Calculations on a Ti atom (bonded to 4 F, and to Mo of the surface) of intact adsorbed TiF4 on bare Mo(110) (coverage 0.89 per nm²) with r²SCAN+rVV10 yield a smallest bonded Ti–F distance of 1.77 Å, a largest bond length d(Ti–F) of 1.95 Å, a Ti(adsorbate)-Mo(surface) bond distance of 2.65 Å and a height above the topmost non-hydrogen atom of the adsorbate-free surface of 2.3 Å.